Computed values

DFT-PBEsol run on alpha-Ta2C in P-3m1 finished: near-Fermi-level density of states (DOS, window half-width ≈ 0.2 eV) = 0.236 states/eV per atom, average Fermi velocity = 4.212 10⁵ m/s, orientationally averaged unscreened plasma frequency = 3.554 eV, Drude ħω_p (ab-plane component) = 3.476 eV, intraband plasma energy for polarisation parallel to the c axis = 3.705 eV, ρ0λ averaged over transport directions = 23.28 10⁻¹⁶ Ω m²
optB88-vdW run on NbZrC in R3m, on the lattice of TiNbC finished: near-Fermi-level density of states (DOS, window half-width ≈ 0.2 eV) = 0.642 states/eV per atom, average Fermi velocity = 3.998 10⁵ m/s